DFT results

Within DFT-HSE06, near-interface N vacancy in HfO2/GaN(0001) (d = 4.1 Å from interface 1 into GaN, (0001) Ga-face of GaN abutting HfO2, NN: 4 Ga) (remark: one site in one model; this method missed its lab check) is found to have a mass-weighted atomic displacement on charge capture or emission, ΔQ (+3/+1) of 7.9 amu^½ Å.
A Ge atom (in Cl3Ge; bonded to 3 Cl, and to 3 O of the surface) of reacted GeCl4 (split into Cl3Ge (on Hf and O) and Cl (on Hf)) on monoclinic HfO2(-111) hydroxylated to 2.3 bridged and 2.3 terminal OH groups/nm² (areal coverage of 0.76 per square nanometer) was studied in HSE06 ΔSCF on r²SCAN+rVV10 geometries (remark: not checked against measurements; a 3p hole stands in for the 3d one; other products may be lower), where its Ge 3d5/2 core-level shift with respect to Ge bound to 4 Cl atoms in gaseous GeCl4 equals -2.53 eV.